Calculated properties

formula; symmetry; case; method; remark; solute–vacancy binding energy (positive = attractive) [eV]
MoP; P-6m2; Mn migration by the vacancy mechanism, on P's site, paired with a vacancy of P; RPBE on r²SCAN geometries; not checked against measurements; 0.01
Ti2AlC; P63/mmc; Sb migration by the vacancy mechanism, on Al's site, paired with a vacancy of Al; optB86b-vdW on r²SCAN geometries; not checked against measurements; 0.21
hafnium carbide; Fm-3m; titanium diffusing by the vacancy mechanism, substitutional on the Hf site, paired with V_Hf; r2SCAN; not checked against measurements; 0.61
ruthenium aluminide; Pm-3m; calcium diffusing by the vacancy mechanism, substitutional on the Al site, paired with V_Al; RPBE on r²SCAN geometries; "not checked against measurements; the vacancy wasn't relaxed in its final electronic state; in the lowest pair an atom of Ru has filled the Al vacancy and left its own site empty"; 0.70
AlSc; Pm-3m; nickel diffusing by the vacancy mechanism, substitutional on the Sc site, paired with V_Sc; RPBE on r²SCAN geometries; "not checked against measurements; the whole cell distorts, so it may depend on the cell's size; may not be converged with the cell's size"; 0.10
RhAl; Pm-3m; In migration by the vacancy mechanism, on Al's site, paired with a vacancy of Al; optB86b-vdW on r²SCAN geometries; not checked against measurements; 0.17
scandium trialuminide; Pm-3m; cadmium diffusing by the vacancy mechanism, substitutional on the Al site, paired with V_Al; PBEsol on r²SCAN geometries; not checked against measurements; 0.01
niobium disilicide; P6222; palladium diffusing by the vacancy mechanism, substitutional on the Si site, paired with V_Si; PBEsol on r²SCAN geometries; not checked against measurements; 0.26
titanium monosilicide; Pnma; cobalt diffusing by the vacancy mechanism, replacing titanium, paired with a titanium vacancy, with b < c < a; RPBE on r²SCAN geometries; not checked against measurements; 0.38
trimolybdenum silicide; Pm-3n; ruthenium diffusing by the vacancy mechanism, substitutional on the Mo site, paired with V_Mo; optB86b-vdW on r²SCAN geometries; not checked against measurements; 0.44
TiSi2; Cmcm; Bi migration by the vacancy mechanism, on Si's site, paired with a vacancy of Si, axes a < c < b; RPBE on r²SCAN geometries; not checked against measurements; 0.93
AlTiN2; I41/amd; iron diffusing by the vacancy mechanism, ordered compound, not a random alloy, X_N–V_N pair (X = migrating atom); r2SCAN; not checked against measurements; 1.23
trinickel silicide; Pm-3m; hafnium diffusing by the vacancy mechanism, starting from an Hf_Ni–V_Ni pair, whose minimum-energy arrangement puts Hf on the Si sublattice; RPBE on r²SCAN geometries; "not checked against measurements; the host rearranges differently round the pair and the lone vacancy"; 0.45
TiRu; Pm-3m; gold diffusing by the vacancy mechanism, substitutional on the Ru site, paired with V_Ru; optB86b-vdW on r²SCAN geometries; not checked against measurements; 0.20
Pd2Si; P-62m; W migration by the vacancy mechanism, on Pd's site, paired with a vacancy of Pd; optB86b-vdW on r²SCAN geometries; not checked against measurements; 0.23
titanium carbide; Fm-3m; germanium diffusing by the vacancy mechanism, substitutional on the C site, paired with V_C; PBEsol on r²SCAN geometries; not checked against measurements; 0.09